DFT results

GeN2SSi in No. 5 by r2SCAN+rVV10 → enthalpy of formation -0.74 eV per atom